C (space group Fd-3m), Mg on C's site next to N on C's site, charge +1, spin 1, about C3v symmetry, nucleus: C with 4 C at 1.52 to 1.55 Å, 2.31 Å from the atom with the most spin, mean of 3 alike by HSE06 hybrid DFT → isotropic ¹³C hyperfine coupling a 12.6 MHz, axial ¹³C hyperfine coupling b (A∥ = a + 2b) 2.51 MHz, net spin on the atom (in its Voronoi cell) 0.036 electrons, net s spin on the atom (in its PAW sphere) 0.004 electrons, net p spin on the atom (in its PAW sphere) 0.024 electrons
beta-silicon carbide, iron incorporated on the silicon sublattice (Fe_Si), 3C polytype, charge 0, spin 2, about C3v symmetry, nucleus: C with 4 Si at 1.88 to 1.89 Å, 4.75 Å from the atom with the most spin, mean of 3 alike by r²SCAN on HSE06 geometries (remark: may be spin-contaminated; in a test radical the isotropic part was over 25% off the all-electron value) → isotropic ¹³C hyperfine coupling a 1.40 MHz, axial ¹³C hyperfine coupling b (A∥ = a + 2b) 0.25 MHz